Simulation summary

## SiO2 on Si(110), Si vacancy (charge -1; spin moment 1 μB; 2.9 Å into the Si from the interface; nearest its centre are Si at 1.8 Å, Si at 2.1 Å and Si at 2.2 Å) in a stack
PBEsol on HSE06 geometries results
remark: atoms' shifts narrowly missed their lab check; one small model of the interface
defect-induced initial-state Si 2p core-level shift for one atom 1.8 Å from the defect center: 0.37 eV
defect-induced initial-state Si 2p core-level shift for one atom 2.1 Å from the defect center: 0.03 eV
defect-induced ΔE_B(Si 2p) (initial state, one atom 2.2 Å from the defect center, lower of 2 distinct values there): -0.48 eV
defect-induced Si 2p XPS binding energy shift in the initial-state approximation for the one atom of the higher-valued of 2 types located 2.2 Å from the center of the defect: -0.39 eV
defect-induced initial-state O 1s core-level shift for one atom 2.6 Å from the defect center: 0.02 eV
defect-induced initial-state Si 2p core-level shift for one atom 3.4 Å from the defect center: -0.02 eV

## the reactant complex of the gas-phase ligand exchange AlH(CH3CH(CH3)O)(CH3) + BH3 → AlH2(CH3CH(CH3)O) + BH2CH3, singlet
PW6B95-D3(BJ)//ωB97X-D3(BJ) results
remark: not checked against measurements
ΔH(298 K) relative to separated reactants: -173.1 kJ mol⁻¹

## α-cristobalite SiO2(101) with 4.9 single silanols per nm², band of the umbrella of CH3 bonded to Si (3 modes per cell) at the reacting site before the step O-SiMe3* + MgCp2 → O-Mg(C5H5)* + Si(C5H5)Me3 (earlier: SiMe3(NMe2) binds at O-H and loses NMe2 as HNMe2), 1.6 nm² cell
rev-vdW-DF2 results
remark: such values missed their lab check in r2SCAN+rVV10
intensity-weighted average harmonic wavenumber: 1243 cm-1

## CHNH* → CNH* + H* on θ-CuAl₂(101) (Al/Cu-terminated)
optB88-vdW//rev-vdW-DF2 results
remark: not checked against measurements
energy change of the surface reaction, each species adsorbed on its own: 0.49 eV

## Ru substituting for Ni at the (111) twin boundary in MnP-type NiSi, one solute atom per 1.14 nm²
DFT (r2SCAN) results
remark: not checked against measurements; the cut leaves faces that lie above the crystal's plain ones
Rice-Wang change in cleavage work per impurity atom (negative when embrittling), impurity left in place on cleavage: 0.92 eV
segregation-induced change in ideal work of fracture per unit area, solute staying at its as-cleaved site: 0.13 J/m^2
E(solute at its as-cleaved free-surface site) − E(solute substituted in bulk NiSi): 0.59 eV

## T-phase (P4mm) PbZr₀.₅Ti₀.₅O₃ (001) layer between two grounded Ni (001) contacts, 16 cation planes thick, ending in (Zr,Ti)O2 below and PbO above, ordered alloy, fcc Ni strained to fit the film, single domain, polarized away from the top interface, planes counted from the interface that the polarization points away from
r2SCAN+rVV10 results
remark: not checked against measurements; an interface reacted
average cation charge from Bader analysis in cation layer 1: 1.23 e
average cation charge from Bader analysis in cation layer 2: 2.44 e
average cation charge from Bader analysis in cation layer 3: 1.39 e
average cation charge from Bader analysis in cation layer 4: 2.46 e
average cation charge from Bader analysis in cation layer 5: 1.40 e
average cation charge from Bader analysis in cation layer 6: 2.46 e

## a-InGaZnO₄ at a low density of 4.75 g/cm³, Zn atom (neighbours O at 1.90 and 1.93 Å; nearest metal Zn at 2.74 Å; 2.34 Å from the defect) with the most spin in its sphere at an O vacancy holding one H (charge 0; as H on metal; the missing O was bonded to 1 In and 3 Zn; nearest metals Zn at 1.8 Å, Zn at 1.9 Å, In at 2.1 Å, Zn at 2.3 Å and Zn at 3.4 Å)
DFT (r2SCAN) results
remark: not checked against measurements; a learned potential made the glass; the isotropic part lacks core polarization; this form is never the stable one in HSE06
⁶⁷Zn isotropic hf coupling: 362 MHz
smallest-magnitude principal component of the zinc-67 hyperfine interaction: 349 MHz
⁶⁷Zn hyperfine coupling A_yy (intermediate-magnitude principal value): 357 MHz
largest-magnitude principal value of the ⁶⁷Zn hyperfine tensor: 381 MHz

## gaseous CF2ClI, name: chlorodifluoroiodomethane
binary-encounter-Bethe (BEB) theory on Hartree-Fock orbitals with an ωB97M-V threshold results
remark: this method missed its lab check
total electron ionization (EI) cross-section maximum: 10.6 Å²

## a-In–Ga–Zn–O with cation ratio In:Ga:Zn = 5:1:3, Ga atom (bonded to 4 O; to 6 O without the defect; 3.17 Å from the defect) at interstitial H (charge -1; as H on metal; nearest metals Zn at 1.7 Å, Zn at 1.9 Å, In at 2.3 Å, Ga at 2.4 Å and Zn at 3.1 Å)
DFT (r2SCAN) results
remark: such values missed their lab check; a learned potential made the glass; usually not the lowest form at this charge
⁷¹Ga NMR quadrupolar coupling parameter C_Q: 27.5 MHz
quadrupolar asymmetry: 0.19

## an SnS-type monolayer of SnGeSeTe (Ge and Se above, Sn and Te below), in a form with no polar shift, on the polar form's lattice
r2SCAN+rVV10 results
remark: not checked against measurements; the gap closes away from the polar form, so it's sensitive to the k-mesh
total energy with respect to the polar structure: 441.70 meV per 4-atom cell

## monoclinic HfO₂, titanium at the hafnium position adjacent to an interstitial hydrogen atom, net spin moment: 0 μB for charge -1, 1 μB for charge -2, metastable defect configuration for charge -2
hybrid DFT (HSE06) results
remark: one charge is never the lowest (negative U); the pair isn't bound at some charges; such barriers missed their lab check, and real ones can be far lower
electron capture barrier E_b (classical, CCD, initial charge state q = -1): 0.00 eV
Marcus barrier height for electron trapping at the defect with charge -1: 0.00 eV

## a single Hf adatom at a B step (with a triangular microfacet) of Ag(111)
r2SCAN+rVV10 results
remark: this method missed its lab check on metal adatoms; one such structure, met by chance
adsorption energy from the free atom, once it has entered or rearranged the surface: -5.057 eV

## Si-N bond breaking by H2O (NH₃-assisted, aqueous, Si3N4 cluster model Si(NHSiH₃)(NH₂)₂-NHSiH₃), 3 added explicit waters, c(etchant) = 1 mol/L, along the associative path
PBE0-D3(BJ)/SMD//B3LYP-D4 results
remark: this method missed its lab check; the change with temperature is unreliable; ωB97M-V's Si-N barriers are far below those from measured etch rates
log10 k (Eyring, per bond, k in s⁻¹, 80 °C, 1 M etchant): 2.3

## reaction Ir(cod)(Cp)* → Ir(cyclo[CCHCHCHCH])(cod)* + H* on Ir(211) precovered with 1.6 (Cp) per nm², 1.82 nm² cell, cod: 1,5-cyclooctadiene
harmonic transition-state theory on optB88-vdW//rev-vdW-DF2 results
remark: the same calculation in rev-vdW-DF2 missed its lab check on clean surfaces' barriers; an adsorbate's ring lies on the surface, and has nearly left its metal; the barrier may be far too high, as the path may not begin at the reactant's lowest pose; may be too fast, as any rise to the separated fragments isn't counted
200 °C forward rate constant, log10(k/s⁻¹): 4.1
300 °C forward rate constant, log10(k/s⁻¹): 5.6
400 °C forward rate constant, log10(k/s⁻¹): 6.6

## bixbyite In₂O₃, nitrogen at the oxygen position, charge +2, spin 1/2, about C1 symmetry, nucleus: O with 4 In at 2.16 to 2.23 Å, 2.71 Å from the atom with the most spin
r2SCAN on HSE06 geometries results
remark: in a test radical the isotropic part was over 25% off the all-electron value
¹⁷O Fermi contact term: -16.7 MHz
¹⁷O anisotropic HFCC A_aniso (A∥ = A_iso + 2A_aniso): -8.80 MHz

## rhombohedral LaAlO₃, rhodium at the lanthanum position, growth conditions chosen to minimise the dopant's formation energy, chemical potentials of -0.69 eV (Rh) and -8.14 eV (La) referenced to the elements
r2SCAN with HSE06 band edges results
remark: not checked against measurements
defect formation energy of the +2 charge state for E_F at the valence band edge: 0.59 eV
defect formation energy of the +1 charge state for E_F at the valence band edge: 1.56 eV
defect formation energy of the 0 charge state for E_F at the valence band edge: 2.48 eV
defect formation energy of the -1 charge state for E_F at the valence band edge: 5.13 eV
defect formation energy of the -2 charge state for E_F at the valence band edge: 8.33 eV
defect formation energy of the -3 charge state for E_F at the valence band edge: 13.45 eV

## a-In-Ga-O (cation ratio In:Ga = 1:5), O atom (bonded to 1 In and 2 Ga; 3.97 Å from the defect) at interstitial H (charge +1; as a hydroxyl; nearest metals Ga at 2.4 Å, Ga at 2.6 Å, Ga at 2.9 Å, Ga at 2.9 Å and In at 3.1 Å)
DFT (r2SCAN) results
remark: such values missed their lab check; a learned potential made the glass; includes a lasting rearrangement of the glass
¹⁷O quadrupole coupling C_Q (eQV_zz/h): 5.37 MHz
quadrupolar asymmetry: 0.33

## MoO₂Br₂(g) + 8/3 SiH₃CH₃(g) → MoSi₂(s) + 2/3 SiBr₃CH₃(g) + 2 CO(g) + 7 H₂(g)
rev-vdW-DF2 results
remark: this method missed its lab check, putting depositions too far uphill
electronic reaction energy ΔE_r: 2.17 eV
Gibbs free energy of reaction at 200 °C and 1 bar partial pressure of each gas: -1.73 eV
Gibbs free energy of reaction at 300 °C and 1 bar partial pressure of each gas: -2.38 eV
Gibbs free energy of reaction at 400 °C and 1 bar partial pressure of each gas: -3.06 eV

## wurtzite GaN, arsenic at the nitrogen position adjacent to calcium at the gallium position, charge +2, spin 1/2, about C1 symmetry, nucleus: Ga with 3 N at 1.88 to 1.89 Å, 2.79 Å from the atom with the most spin
PBEsol on HSE06 geometries results
⁶⁹Ga quadrupolar coupling constant C_Q: 84.3 MHz
net unpaired spin inside the atomic Voronoi polyhedron: 0.026 electrons

## HfF4(100) with one added HfF4 unit, reaction Hf(OCH3)4* → Hf(OCH3)4(g) at the added Hf atom (originally bonded to 6 F), 1.52 nm² cell
HSE06-D3(BJ)//r2SCAN+rVV10 results
remark: not checked against measurements
energy cost of releasing the etch product from the surface into the gas phase: 2.65 eV

## zero-bias MIM junction of FE Hf₀.₅Zr₀.₅O₂(001) (Pca2_1) with Mo(110) on both sides, 8 cation planes thick, ordered alloy, bcc Mo strained to fit the film, abrupt single-domain model, polarization counted from cubic fluorite, with 1/2 O removed and 1/2 N added for each outermost cation at its top interface, polarized away from the top interface
r2SCAN+rVV10 results
remark: not checked against measurements
normal component of the electric field within the film (negative if directed against the polarisation): 0.5 MV/cm

## amorphous In-Ga-Zn oxide (In:Ga:Zn = 3:2:1), Zn atom (neighbours O at 1.98, 2.01, 2.09 and 2.28 Å; H at 1.74 Å; nearest metal Ga at 3.19 Å; 1.74 Å from the defect) at an O vacancy with one H 2.8 Å away (charge 0; as H on metal; the missing O was bonded to 1 In, 1 Ga and 2 Zn; the metals nearest to the vacant site are Ga at 2.0 Å, In at 2.0 Å, Zn at 2.2 Å, Zn at 2.5 Å and In at 3.6 Å)
DFT (r2SCAN) results
remark: not checked against measurements; a learned potential made the glass; it may ionize in a larger cell; the isotropic part lacks core polarization; this form is never the stable one in HSE06
⁶⁷Zn isotropic hf coupling: -18.2 MHz
smallest-magnitude principal component of the zinc-67 hyperfine interaction: -15.6 MHz
⁶⁷Zn hyperfine coupling A_yy (intermediate-magnitude principal value): -17.9 MHz
largest-magnitude principal value of the ⁶⁷Zn hyperfine tensor: -21.2 MHz

## the reaction RhCl(PF3)2* → Rh(PF3)2* + Cl* on Rh(211) precovered with 5.6 Cl per nm², 1.78 nm² cell
optB88-vdW//rev-vdW-DF2 results
remark: the same calculation in rev-vdW-DF2 missed its lab check on clean surfaces' barriers; the saddle has no imaginary mode on a rigid slab
TS energy vs. gas-phase reactant: -2.74 eV

## the product complex of the gas-phase protolysis Mo(OH)F5 + H2O → Mo(OH)2F4 + HF, singlet
ωB97X-D3(BJ) results
molybdenum–fluorine distance for the bond that the reaction cleaves: 3.61 angstrom
Mayer bond index of the Mo-F bond that the reaction cleaves: 0.02
hydrogen–oxygen distance for the bond that the reaction cleaves: 1.56 angstrom
Mayer bond index of the H-O bond that the reaction cleaves: 0.13
separation of the molybdenum and oxygen atoms between which the reaction forms a bond: 1.95 angstrom
Mayer bond order of the Mo–O bond formed in the reaction: 0.89